Relaxed structures from a DFT study of Ru(C6H6)(chd) adsorbed on Al-terminated RuAl(100) precovered with 16.1 H per nm²

They can include metastable forms and reference structures, such as a clean host or a free molecule. Learned potentials proposed many of the starting structures, and made any amorphous part.

A slab (Al72C12H40Ru55), relaxed in rev-vdW-DF2 with the first 72 atoms held:
179
Lattice="12.6974 0 0 0 12.6974 0 0 0 30" pbc="T T F"
Al 0 0 6
Al 4.233 0 6
Al 8.465 0 6
Al 2.116 2.116 6
Al 6.349 2.116 6
Al 10.581 2.116 6
Al 0 4.233 6
Al 4.233 4.233 6
Al 8.465 4.233 6
Al 2.116 6.349 6
Al 6.349 6.349 6
Al 10.581 6.349 6
Al 0 8.465 6
Al 4.233 8.465 6
Al 8.465 8.465 6
Al 2.116 10.581 6
Al 6.349 10.581 6
Al 10.581 10.581 6
Ru 2.116 0 7.496
Ru 6.349 0 7.496
Ru 10.581 0 7.496
Ru 0 2.116 7.496
Ru 4.233 2.116 7.496
Ru 8.465 2.116 7.496
Ru 2.116 4.233 7.496
Ru 6.349 4.233 7.496
Ru 10.581 4.233 7.496
Ru 0 6.349 7.496
Ru 4.233 6.349 7.496
Ru 8.465 6.349 7.496
Ru 2.116 8.465 7.496
Ru 6.349 8.465 7.496
Ru 10.581 8.465 7.496
Ru 0 10.581 7.496
Ru 4.233 10.581 7.496
Ru 8.465 10.581 7.496
Al 0 0 8.993
Al 4.233 0 8.993
Al 8.465 0 8.993
Al 2.116 2.116 8.993
Al 6.349 2.116 8.993
Al 10.581 2.116 8.993
Al 0 4.233 8.993
Al 4.233 4.233 8.993
Al 8.465 4.233 8.993
Al 2.116 6.349 8.993
Al 6.349 6.349 8.993
Al 10.581 6.349 8.993
Al 0 8.465 8.993
Al 4.233 8.465 8.993
Al 8.465 8.465 8.993
Al 2.116 10.581 8.993
Al 6.349 10.581 8.993
Al 10.581 10.581 8.993
Ru 2.116 0 10.489
Ru 6.349 0 10.489
Ru 10.581 0 10.489
Ru 0 2.116 10.489
Ru 4.233 2.116 10.489
Ru 8.465 2.116 10.489
Ru 2.116 4.233 10.489
Ru 6.349 4.233 10.489
Ru 10.581 4.233 10.489
Ru 0 6.349 10.489
Ru 4.233 6.349 10.489
Ru 8.465 6.349 10.489
Ru 2.116 8.465 10.489
Ru 6.349 8.465 10.489
Ru 10.581 8.465 10.489
Ru 0 10.581 10.489
Ru 4.233 10.581 10.489
Ru 8.465 10.581 10.489
Al 0.019 0.024 11.942
Al 6.327 2.113 11.915
Al 10.608 2.127 11.924
Al 8.468 4.255 11.916
Al 12.694 8.44 11.93
Al 2.142 10.586 11.946
Al 10.557 10.564 11.935
Al 8.455 12.67 11.925
Al 2.112 2.129 11.969
Al 0.01 4.227 11.976
Al 4.212 4.238 11.969
Al 2.115 6.342 11.979
Al 10.582 6.344 11.965
Al 6.343 6.369 11.969
Al 4.243 8.468 11.978
Al 8.449 8.469 11.967
Al 6.35 10.571 11.978
Al 4.236 12.695 11.968
Ru 8.462 2.119 13.444
Ru 12.691 10.582 13.408
Ru 2.121 0.013 13.502
Ru 4.227 2.117 13.526
Ru 2.109 4.231 13.549
Ru 10.6 4.231 13.543
Ru 6.322 4.259 13.502
Ru 12.687 6.342 13.544
Ru 4.23 6.352 13.538
Ru 8.464 6.354 13.529
Ru 2.115 8.475 13.506
Ru 10.562 8.46 13.507
Ru 4.234 10.591 13.545
Ru 6.352 12.678 13.542
Ru 10.607 12.674 13.466
Ru 0.01 2.107 13.557
Ru 6.35 8.471 13.553
Ru 8.472 10.569 13.56
Al 8.54 0.04 14.694
Al 10.543 2.043 14.695
Al 6.38 2.125 14.662
Al 8.454 4.199 14.663
Al 12.685 8.495 14.748
Al 2.116 6.358 14.945
Al 10.574 6.352 14.947
Al 2.084 10.615 14.852
Al 10.622 10.603 14.853
Al 12.693 12.655 14.893
Al 4.223 0.005 14.953
Al 2.126 2.115 14.966
Al 0.012 4.229 14.985
Al 4.214 4.239 14.965
Al 6.338 6.365 14.966
Al 4.221 8.47 14.951
Al 8.457 8.454 14.967
H 0.007 10.524 15.034
Al 6.344 10.572 14.985
H 2.135 0.026 15.168
H 0.028 2.087 15.234
H 4.252 2.116 15.201
H 2.114 4.24 15.22
H 10.59 4.234 15.222
H 6.315 4.265 15.182
H 8.466 6.33 15.205
H 4.229 6.354 15.209
H 12.685 6.38 15.22
H 10.539 8.445 15.168
H 2.095 8.496 15.172
H 6.339 8.467 15.223
H 4.197 10.594 15.218
H 8.485 10.552 15.236
H 6.346 12.689 15.221
H 2.056 6.438 16.545
H 4.223 0.019 16.556
H 2.115 2.072 16.563
H 4.291 4.18 16.559
H 12.644 4.189 16.584
H 6.405 6.29 16.561
H 10.573 6.369 16.554
H 4.136 8.52 16.551
H 8.522 8.472 16.568
H 6.398 10.632 16.584
C 11.143 10.274 16.924
C 1.375 10.846 16.857
C 0.317 12.015 16.859
C 12.178 9.163 16.994
C 0.863 9.503 17.149
H 11.827 8.141 17.199
H 1.583 8.694 17.32
H 10.152 9.981 17.305
H 0.705 0.191 17.406
H 2.296 11.074 17.416
C 11.698 11.585 17.392
H 10.962 12.376 17.592
Ru 12.337 10.322 18.875
H 10.093 9 19.872
C 11.043 9.402 20.243
H 10.222 11.474 20.414
H 11.952 7.482 20.529
C 11.088 10.817 20.522
C 0.764 10.396 20.677
H 1.783 10.796 20.668
C 12.385 11.347 20.759
H 12.545 12.426 20.821
H 1.37 8.349 20.892
C 11.888 8.444 21.061
C 0.605 9.021 21.309
H 11.373 8.231 22.016
H 0.814 9.089 22.392

A slab (Al72C12H40Ru55), relaxed in rev-vdW-DF2 with the first 72 atoms held:
179
Lattice="12.6974 0 0 0 12.6974 0 0 0 30" pbc="T T F"
Al 0 0 6
Al 4.233 0 6
Al 8.465 0 6
Al 2.116 2.116 6
Al 6.349 2.116 6
Al 10.581 2.116 6
Al 0 4.233 6
Al 4.233 4.233 6
Al 8.465 4.233 6
Al 2.116 6.349 6
Al 6.349 6.349 6
Al 10.581 6.349 6
Al 0 8.465 6
Al 4.233 8.465 6
Al 8.465 8.465 6
Al 2.116 10.581 6
Al 6.349 10.581 6
Al 10.581 10.581 6
Ru 2.116 0 7.496
Ru 6.349 0 7.496
Ru 10.581 0 7.496
Ru 0 2.116 7.496
Ru 4.233 2.116 7.496
Ru 8.465 2.116 7.496
Ru 2.116 4.233 7.496
Ru 6.349 4.233 7.496
Ru 10.581 4.233 7.496
Ru 0 6.349 7.496
Ru 4.233 6.349 7.496
Ru 8.465 6.349 7.496
Ru 2.116 8.465 7.496
Ru 6.349 8.465 7.496
Ru 10.581 8.465 7.496
Ru 0 10.581 7.496
Ru 4.233 10.581 7.496
Ru 8.465 10.581 7.496
Al 0 0 8.993
Al 4.233 0 8.993
Al 8.465 0 8.993
Al 2.116 2.116 8.993
Al 6.349 2.116 8.993
Al 10.581 2.116 8.993
Al 0 4.233 8.993
Al 4.233 4.233 8.993
Al 8.465 4.233 8.993
Al 2.116 6.349 8.993
Al 6.349 6.349 8.993
Al 10.581 6.349 8.993
Al 0 8.465 8.993
Al 4.233 8.465 8.993
Al 8.465 8.465 8.993
Al 2.116 10.581 8.993
Al 6.349 10.581 8.993
Al 10.581 10.581 8.993
Ru 2.116 0 10.489
Ru 6.349 0 10.489
Ru 10.581 0 10.489
Ru 0 2.116 10.489
Ru 4.233 2.116 10.489
Ru 8.465 2.116 10.489
Ru 2.116 4.233 10.489
Ru 6.349 4.233 10.489
Ru 10.581 4.233 10.489
Ru 0 6.349 10.489
Ru 4.233 6.349 10.489
Ru 8.465 6.349 10.489
Ru 2.116 8.465 10.489
Ru 6.349 8.465 10.489
Ru 10.581 8.465 10.489
Ru 0 10.581 10.489
Ru 4.233 10.581 10.489
Ru 8.465 10.581 10.489
Al 0.019 0.024 11.941
Al 6.327 2.113 11.915
Al 10.608 2.127 11.924
Al 8.468 4.255 11.916
Al 12.694 8.44 11.93
Al 2.142 10.586 11.946
Al 10.557 10.564 11.936
Al 8.455 12.67 11.925
Al 2.112 2.129 11.968
Al 0.01 4.228 11.976
Al 4.212 4.239 11.969
Al 2.115 6.342 11.979
Al 10.582 6.345 11.966
Al 6.343 6.369 11.969
Al 4.243 8.468 11.978
Al 8.449 8.469 11.967
Al 6.35 10.571 11.978
Al 4.236 12.695 11.968
Ru 8.462 2.12 13.444
Ru 12.69 10.582 13.409
Ru 2.121 0.014 13.501
Ru 4.227 2.117 13.525
Ru 2.11 4.232 13.549
Ru 10.601 4.231 13.543
Ru 6.323 4.259 13.502
Ru 12.687 6.342 13.545
Ru 4.23 6.352 13.538
Ru 8.464 6.355 13.529
Ru 2.115 8.475 13.506
Ru 10.563 8.46 13.508
Ru 4.234 10.592 13.545
Ru 6.352 12.678 13.542
Ru 10.606 12.674 13.466
Ru 0.01 2.108 13.557
Ru 6.35 8.471 13.553
Ru 8.472 10.57 13.56
Al 8.54 0.041 14.694
Al 10.543 2.043 14.694
Al 6.38 2.126 14.662
Al 8.454 4.199 14.663
Al 12.686 8.495 14.747
Al 2.117 6.358 14.945
Al 10.574 6.352 14.948
Al 2.084 10.615 14.851
Al 10.621 10.604 14.856
Al 12.694 12.656 14.89
Al 4.223 0.005 14.953
Al 2.126 2.116 14.965
Al 0.012 4.229 14.985
Al 4.214 4.24 14.965
Al 6.338 6.365 14.966
Al 4.221 8.471 14.951
Al 8.458 8.454 14.968
H 0.004 10.522 15.034
Al 6.344 10.573 14.985
H 2.135 0.027 15.166
H 0.028 2.087 15.233
H 4.252 2.116 15.201
H 2.114 4.24 15.22
H 10.59 4.234 15.222
H 6.315 4.265 15.182
H 8.466 6.33 15.205
H 4.229 6.354 15.209
H 12.685 6.38 15.22
H 10.542 8.448 15.17
H 2.096 8.496 15.172
H 6.34 8.467 15.223
H 4.197 10.595 15.217
H 8.485 10.552 15.236
H 6.346 12.689 15.22
H 2.057 6.439 16.545
H 4.223 0.019 16.556
H 2.115 2.072 16.563
H 4.291 4.18 16.559
H 12.644 4.188 16.584
H 6.405 6.291 16.561
H 10.573 6.369 16.555
H 4.136 8.52 16.551
H 8.522 8.473 16.569
H 6.398 10.633 16.584
C 11.14 10.287 16.93
C 1.375 10.846 16.854
C 0.321 12.02 16.856
C 12.17 9.174 17.008
C 0.857 9.505 17.148
H 11.817 8.154 17.214
H 1.573 8.693 17.319
H 10.15 10 17.318
H 0.712 0.198 17.398
H 2.296 11.073 17.414
C 11.699 11.599 17.389
H 10.967 12.394 17.585
Ru 12.357 10.357 18.878
H 10.159 9.003 19.938
C 11.103 9.437 20.286
H 10.233 11.492 20.413
C 11.117 10.859 20.528
H 12.07 7.551 20.6
H 1.812 10.922 20.624
C 0.803 10.499 20.661
C 12.403 11.428 20.731
H 12.537 12.512 20.765
H 1.466 8.477 20.939
C 11.983 8.52 21.115
C 0.685 9.142 21.338
H 11.484 8.311 22.078
H 0.896 9.252 22.417

A slab (Al72C12H40Ru55), relaxed in rev-vdW-DF2 with the first 72 atoms held:
179
Lattice="12.6974 0 0 0 12.6974 0 0 0 30" pbc="T T F"
Al 0 0 6
Al 4.233 0 6
Al 8.465 0 6
Al 2.116 2.116 6
Al 6.349 2.116 6
Al 10.581 2.116 6
Al 0 4.233 6
Al 4.233 4.233 6
Al 8.465 4.233 6
Al 2.116 6.349 6
Al 6.349 6.349 6
Al 10.581 6.349 6
Al 0 8.465 6
Al 4.233 8.465 6
Al 8.465 8.465 6
Al 2.116 10.581 6
Al 6.349 10.581 6
Al 10.581 10.581 6
Ru 2.116 0 7.496
Ru 6.349 0 7.496
Ru 10.581 0 7.496
Ru 0 2.116 7.496
Ru 4.233 2.116 7.496
Ru 8.465 2.116 7.496
Ru 2.116 4.233 7.496
Ru 6.349 4.233 7.496
Ru 10.581 4.233 7.496
Ru 0 6.349 7.496
Ru 4.233 6.349 7.496
Ru 8.465 6.349 7.496
Ru 2.116 8.465 7.496
Ru 6.349 8.465 7.496
Ru 10.581 8.465 7.496
Ru 0 10.581 7.496
Ru 4.233 10.581 7.496
Ru 8.465 10.581 7.496
Al 0 0 8.993
Al 4.233 0 8.993
Al 8.465 0 8.993
Al 2.116 2.116 8.993
Al 6.349 2.116 8.993
Al 10.581 2.116 8.993
Al 0 4.233 8.993
Al 4.233 4.233 8.993
Al 8.465 4.233 8.993
Al 2.116 6.349 8.993
Al 6.349 6.349 8.993
Al 10.581 6.349 8.993
Al 0 8.465 8.993
Al 4.233 8.465 8.993
Al 8.465 8.465 8.993
Al 2.116 10.581 8.993
Al 6.349 10.581 8.993
Al 10.581 10.581 8.993
Ru 2.116 0 10.489
Ru 6.349 0 10.489
Ru 10.581 0 10.489
Ru 0 2.116 10.489
Ru 4.233 2.116 10.489
Ru 8.465 2.116 10.489
Ru 2.116 4.233 10.489
Ru 6.349 4.233 10.489
Ru 10.581 4.233 10.489
Ru 0 6.349 10.489
Ru 4.233 6.349 10.489
Ru 8.465 6.349 10.489
Ru 2.116 8.465 10.489
Ru 6.349 8.465 10.489
Ru 10.581 8.465 10.489
Ru 0 10.581 10.489
Ru 4.233 10.581 10.489
Ru 8.465 10.581 10.489
Al 8.468 0.024 11.925
Al 2.114 2.108 11.921
Al 12.691 4.21 11.922
Al 10.551 6.305 11.939
Al 8.42 8.43 11.934
Al 0.042 8.505 11.938
Al 10.609 10.624 11.93
Al 0.003 0 11.972
Al 6.366 2.126 11.967
Al 10.576 2.117 11.976
Al 4.252 4.244 11.97
Al 8.454 4.235 11.976
Al 2.15 6.364 11.961
Al 6.342 6.35 11.996
Al 4.231 8.464 11.999
Al 2.125 10.565 11.982
Al 6.315 10.575 11.965
Al 4.218 12.686 11.966
Ru 12.688 6.385 13.396
Ru 10.577 8.458 13.357
Ru 8.469 10.556 13.408
Ru 6.318 0.003 13.504
Ru 4.26 2.116 13.508
Ru 8.474 2.121 13.549
Ru 2.137 4.246 13.507
Ru 6.354 4.234 13.548
Ru 10.553 4.238 13.546
Ru 8.484 6.358 13.546
Ru 12.688 10.575 13.548
Ru 2.107 12.667 13.531
Ru 10.609 0 13.565
Ru 12.68 2.12 13.567
Ru 4.218 6.349 13.561
Ru 2.095 8.457 13.559
Ru 6.364 8.474 13.555
Ru 4.239 10.579 13.557
Al 2.143 2.105 14.636
Al 12.691 4.347 14.641
Al 8.447 12.617 14.64
Al 8.544 8.501 14.841
Al 10.517 10.485 14.757
Al 10.656 6.43 14.874
Al 12.603 8.415 14.873
Al 6.427 10.585 14.946
Al 6.358 2.115 14.969
Al 10.569 2.124 14.995
Al 4.248 4.247 14.974
Al 8.453 4.249 14.984
Al 2.023 6.358 14.963
Al 6.349 6.362 14.963
Al 4.233 8.463 14.982
Al 2.12 10.552 14.981
Al 0.007 12.679 14.987
Al 4.231 12.683 14.969
H 6.297 0.018 15.176
H 4.246 2.117 15.184
H 8.469 2.096 15.221
H 2.138 4.174 15.191
H 6.349 4.229 15.217
H 10.552 4.259 15.223
H 4.19 6.345 15.228
H 8.47 6.351 15.208
H 2.092 8.465 15.228
H 6.36 8.463 15.221
H 0.014 10.581 15.21
H 4.269 10.587 15.225
H 2.11 12.677 15.206
H 10.59 12.669 15.244
H 0.049 2.183 15.253
H 4.174 0.069 16.562
H 6.391 2.048 16.563
H 10.581 2.122 16.597
H 4.169 4.154 16.566
H 8.498 4.278 16.583
H 1.937 6.292 16.566
H 6.407 6.388 16.563
H 4.236 8.47 16.577
H 2.039 10.543 16.579
H 6.515 10.649 16.553
H 0.011 12.679 16.591
C 10.887 7.023 16.851
C 11.891 8.233 16.855
C 8.944 8.674 16.93
C 9.916 9.819 17.052
C 11.311 9.547 17.168
H 9.521 10.822 17.247
H 7.924 8.897 17.277
H 11.299 6.163 17.404
C 9.538 7.373 17.355
H 0.11 8.045 17.438
H 11.992 10.384 17.359
H 8.834 6.547 17.515
Ru 10.097 8.623 18.89
H 7.785 9.875 19.816
C 8.722 9.479 20.225
H 7.934 7.386 20.275
C 8.779 8.055 20.456
H 9.563 11.407 20.642
C 10.072 7.544 20.747
H 10.249 6.467 20.782
H 12.156 8.138 20.786
C 11.13 8.518 20.752
C 9.497 10.421 21.127
H 11.68 10.569 21.065
C 10.911 9.867 21.422
H 8.928 10.578 22.061
H 11.071 9.764 22.511

A slab (Al72C12H40Ru55), relaxed in rev-vdW-DF2 with the first 72 atoms held:
179
Lattice="12.6974 0 0 0 12.6974 0 0 0 30" pbc="T T F"
Al 0 0 6
Al 4.233 0 6
Al 8.465 0 6
Al 2.116 2.116 6
Al 6.349 2.116 6
Al 10.581 2.116 6
Al 0 4.233 6
Al 4.233 4.233 6
Al 8.465 4.233 6
Al 2.116 6.349 6
Al 6.349 6.349 6
Al 10.581 6.349 6
Al 0 8.465 6
Al 4.233 8.465 6
Al 8.465 8.465 6
Al 2.116 10.581 6
Al 6.349 10.581 6
Al 10.581 10.581 6
Ru 2.116 0 7.496
Ru 6.349 0 7.496
Ru 10.581 0 7.496
Ru 0 2.116 7.496
Ru 4.233 2.116 7.496
Ru 8.465 2.116 7.496
Ru 2.116 4.233 7.496
Ru 6.349 4.233 7.496
Ru 10.581 4.233 7.496
Ru 0 6.349 7.496
Ru 4.233 6.349 7.496
Ru 8.465 6.349 7.496
Ru 2.116 8.465 7.496
Ru 6.349 8.465 7.496
Ru 10.581 8.465 7.496
Ru 0 10.581 7.496
Ru 4.233 10.581 7.496
Ru 8.465 10.581 7.496
Al 0 0 8.993
Al 4.233 0 8.993
Al 8.465 0 8.993
Al 2.116 2.116 8.993
Al 6.349 2.116 8.993
Al 10.581 2.116 8.993
Al 0 4.233 8.993
Al 4.233 4.233 8.993
Al 8.465 4.233 8.993
Al 2.116 6.349 8.993
Al 6.349 6.349 8.993
Al 10.581 6.349 8.993
Al 0 8.465 8.993
Al 4.233 8.465 8.993
Al 8.465 8.465 8.993
Al 2.116 10.581 8.993
Al 6.349 10.581 8.993
Al 10.581 10.581 8.993
Ru 2.116 0 10.489
Ru 6.349 0 10.489
Ru 10.581 0 10.489
Ru 0 2.116 10.489
Ru 4.233 2.116 10.489
Ru 8.465 2.116 10.489
Ru 2.116 4.233 10.489
Ru 6.349 4.233 10.489
Ru 10.581 4.233 10.489
Ru 0 6.349 10.489
Ru 4.233 6.349 10.489
Ru 8.465 6.349 10.489
Ru 2.116 8.465 10.489
Ru 6.349 8.465 10.489
Ru 10.581 8.465 10.489
Ru 0 10.581 10.489
Ru 4.233 10.581 10.489
Ru 8.465 10.581 10.489
Al 12.682 0.012 11.911
Al 6.354 2.082 11.927
Al 4.191 4.236 11.933
Al 8.506 4.223 11.941
Al 6.347 6.383 11.938
Al 0.003 8.453 11.903
Al 4.236 8.456 11.907
Al 8.461 8.479 11.907
Al 2.116 10.579 11.949
Al 4.242 12.694 11.903
Al 8.461 0.003 11.958
Al 2.1 2.129 11.96
Al 10.587 2.124 11.973
Al 0.002 4.234 11.978
Al 2.115 6.334 11.972
Al 10.595 6.336 11.961
Al 6.355 10.582 11.969
Al 10.572 10.591 11.96
Ru 6.345 4.237 13.355
Ru 10.552 -0.001 13.54
Ru 0 2.139 13.541
Ru 4.213 2.115 13.494
Ru 8.475 2.114 13.525
Ru 0.006 6.329 13.547
Ru 4.239 6.329 13.544
Ru 8.478 6.348 13.49
Ru 2.118 8.464 13.524
Ru 10.586 8.471 13.503
Ru 0.001 10.579 13.529
Ru 4.232 10.574 13.529
Ru 2.109 12.689 13.514
Ru 6.361 0.011 13.566
Ru 2.137 4.229 13.58
Ru 10.567 4.239 13.563
Ru 6.348 8.45 13.558
Ru 8.457 10.607 13.561
Al 4.228 0.004 14.639
Al 12.676 0.018 14.644
Al 8.478 8.464 14.642
Al 6.351 2.24 14.738
Al 12.693 8.45 14.655
Al 4.229 8.45 14.662
Al 4.35 4.207 14.84
Al 8.361 4.246 14.843
Al 2.107 2.129 14.949
Al 6.385 6.215 14.863
Al 10.579 6.33 14.945
Al 2.111 10.583 14.942
Al 8.458 0.025 14.986
Al 10.572 2.14 14.957
Al 12.692 4.232 14.98
Al 2.12 6.321 14.961
Al 6.353 10.586 14.967
Al 10.574 10.59 14.951
H 2.117 0.002 15.202
H 10.569 0.01 15.221
H 4.184 2.014 15.169
H 8.495 2.114 15.193
H 12.694 2.098 15.224
H 10.51 4.242 15.237
H 0.002 6.376 15.23
H 4.245 6.384 15.225
H 8.504 6.43 15.167
H 2.117 8.463 15.213
H 10.584 8.461 15.19
H 0.002 10.568 15.217
H 4.222 10.566 15.216
H 8.47 10.594 15.241
H 6.299 0.088 15.254
H 2.181 4.222 15.253
H 6.347 8.371 15.254
H 8.413 0.075 16.589
H 2.186 2.018 16.558
H 10.551 2.107 16.563
H 0.006 4.238 16.578
H 2.182 6.423 16.57
H 10.511 6.446 16.55
H 6.284 10.539 16.575
H 10.629 10.524 16.556
H 2.122 10.584 16.553
C 6.654 5.674 16.845
C 4.786 3.941 16.931
C 7.707 4.5 16.857
C 5.816 2.831 17.02
H 5.473 1.813 17.244
C 7.195 3.169 17.178
H 3.782 3.665 17.289
H 7.913 2.361 17.36
H 8.636 4.732 17.401
C 5.334 5.256 17.378
H 7.036 6.542 17.41
H 4.59 6.042 17.566
Ru 5.948 4.007 18.891
H 3.663 2.735 19.856
C 4.61 3.128 20.244
H 3.816 5.216 20.352
C 4.668 4.548 20.498
H 5.471 1.197 20.608
C 7.03 4.09 20.723
H 8.055 4.474 20.735
C 5.967 5.059 20.761
H 6.142 6.137 20.81
H 7.593 2.036 20.99
C 5.413 2.175 21.111
C 6.832 2.731 21.378
H 4.87 1.999 22.058
H 7.019 2.817 22.464

A slab (Al72C12H40Ru55), relaxed in rev-vdW-DF2 with the first 72 atoms held:
179
Lattice="12.6974 0 0 0 12.6974 0 0 0 30" pbc="T T F"
Al 0 0 6
Al 4.233 0 6
Al 8.465 0 6
Al 2.116 2.116 6
Al 6.349 2.116 6
Al 10.581 2.116 6
Al 0 4.233 6
Al 4.233 4.233 6
Al 8.465 4.233 6
Al 2.116 6.349 6
Al 6.349 6.349 6
Al 10.581 6.349 6
Al 0 8.465 6
Al 4.233 8.465 6
Al 8.465 8.465 6
Al 2.116 10.581 6
Al 6.349 10.581 6
Al 10.581 10.581 6
Ru 2.116 0 7.496
Ru 6.349 0 7.496
Ru 10.581 0 7.496
Ru 0 2.116 7.496
Ru 4.233 2.116 7.496
Ru 8.465 2.116 7.496
Ru 2.116 4.233 7.496
Ru 6.349 4.233 7.496
Ru 10.581 4.233 7.496
Ru 0 6.349 7.496
Ru 4.233 6.349 7.496
Ru 8.465 6.349 7.496
Ru 2.116 8.465 7.496
Ru 6.349 8.465 7.496
Ru 10.581 8.465 7.496
Ru 0 10.581 7.496
Ru 4.233 10.581 7.496
Ru 8.465 10.581 7.496
Al 0 0 8.993
Al 4.233 0 8.993
Al 8.465 0 8.993
Al 2.116 2.116 8.993
Al 6.349 2.116 8.993
Al 10.581 2.116 8.993
Al 0 4.233 8.993
Al 4.233 4.233 8.993
Al 8.465 4.233 8.993
Al 2.116 6.349 8.993
Al 6.349 6.349 8.993
Al 10.581 6.349 8.993
Al 0 8.465 8.993
Al 4.233 8.465 8.993
Al 8.465 8.465 8.993
Al 2.116 10.581 8.993
Al 6.349 10.581 8.993
Al 10.581 10.581 8.993
Ru 2.116 0 10.489
Ru 6.349 0 10.489
Ru 10.581 0 10.489
Ru 0 2.116 10.489
Ru 4.233 2.116 10.489
Ru 8.465 2.116 10.489
Ru 2.116 4.233 10.489
Ru 6.349 4.233 10.489
Ru 10.581 4.233 10.489
Ru 0 6.349 10.489
Ru 4.233 6.349 10.489
Ru 8.465 6.349 10.489
Ru 2.116 8.465 10.489
Ru 6.349 8.465 10.489
Ru 10.581 8.465 10.489
Ru 0 10.581 10.489
Ru 4.233 10.581 10.489
Ru 8.465 10.581 10.489
Al 10.579 2.092 11.917
Al 8.444 4.207 11.918
Al 6.319 6.323 11.917
Al 10.608 6.376 11.918
Al 8.485 8.495 11.922
Al 6.349 10.61 11.924
Al -0.001 12.693 11.92
Al 4.25 0.009 11.972
Al 2.135 2.126 11.973
Al 6.335 2.119 11.972
Al 0.033 4.242 11.956
Al 4.224 4.23 11.989
Al 2.115 6.346 11.982
Al 0.006 8.451 11.976
Al 4.201 8.463 11.96
Al 2.107 10.573 11.966
Al 10.584 10.579 11.966
Al 8.458 12.695 11.966
Ru 10.595 4.235 13.424
Ru 8.463 6.35 13.422
Ru 6.335 8.469 13.423
Ru 2.145 0 13.508
Ru 0.017 2.13 13.522
Ru 8.438 2.103 13.537
Ru 0 6.342 13.545
Ru 4.226 6.354 13.54
Ru 2.125 8.463 13.545
Ru 4.208 10.579 13.52
Ru 12.686 10.555 13.523
Ru 6.358 0.011 13.552
Ru 4.241 2.121 13.556
Ru 2.106 4.231 13.556
Ru 6.352 4.232 13.562
Ru 10.575 8.469 13.572
Ru 8.494 10.597 13.56
Ru 10.564 12.694 13.564
Al 0.03 12.683 14.632
Al 10.573 2.187 14.658
Al 8.538 4.282 14.686
Al 10.532 6.287 14.694
Al 6.386 6.411 14.689
Al 8.38 8.413 14.692
Al 6.333 10.533 14.66
Al 4.238 -0.001 14.968
Al 8.453 0.005 15
Al 2.134 2.125 14.97
Al 6.331 2.124 15
Al 4.22 4.243 14.978
Al 12.649 4.236 14.969
Al 2.117 6.348 14.97
Al 0.021 8.453 14.953
Al 4.285 8.466 14.965
Al 2.114 10.569 14.959
Al 10.595 10.57 14.999
H 0.018 2.055 15.207
H 4.232 2.114 15.226
H 8.442 2.106 15.218
H 2.087 4.231 15.225
H 6.357 4.25 15.239
H 4.207 6.347 15.211
H 0.017 6.354 15.216
H 2.151 8.467 15.214
H 4.181 10.596 15.193
H 8.478 10.593 15.241
H 12.696 10.581 15.2
H 2.127 12.696 15.185
H 6.355 12.685 15.227
H 10.624 0.053 15.252
H 10.579 8.446 15.251
H 12.689 8.472 16.543
H 8.475 0.009 16.6
H 2.054 2.045 16.565
H 6.404 2.161 16.595
H 12.584 4.199 16.571
H 4.265 4.291 16.575
H 2.089 6.345 16.564
H 4.343 8.485 16.568
H 2.045 10.646 16.555
H 10.609 10.581 16.603
H 4.272 12.63 16.563
H 12.03 6.424 17.485
H 1.892 8.437 17.943
H 11.192 8.647 18.29
C 11.749 6.553 18.532
H 2.776 6.258 18.81
C 11.293 7.819 18.995
C 2.024 8.33 19.023
H 12.376 4.544 19.081
C 11.982 5.493 19.448
C 2.497 7.068 19.489
H 3.313 9.985 19.463
H 1.599 10.38 19.461
C 2.319 9.609 19.775
Ru 0.447 7.273 20.117
C 11.044 8.022 20.377
H 10.724 8.998 20.74
C 11.724 5.687 20.833
C 2.402 6.866 20.902
C 11.287 6.957 21.294
C 2.262 9.39 21.301
H 2.624 5.896 21.351
H 11.92 4.886 21.546
C 1.855 7.965 21.636
H 3.245 9.602 21.763
H 1.55 10.089 21.765
H 11.157 7.125 22.364
H 1.61 7.781 22.687
